Calculated properties

formula, case, functional, remark, net growth per cycle (GPC) of Ru at 100 °C [atoms/nm²]
"thermal ALD of Ru on Ru(10-15) from Ru(acac)3, then H2", "doses: 10 Pa for 2 s then 100 Pa for 10 s, with 5 s purges, acac: acetylacetonate", a mean-field microkinetic model on optB88-vdW//rev-vdW-DF2 (worse than guessing on published processes), "this model missed its lab check; every site acts as a step edge in the model; the precursor already loosens a ligand as it lands; the model has no sink for the precursor's carbon, so any that stays limits growth; no growth of Ru, with solid C favoured; that may be false, as this functional puts deposition too far uphill", 0.00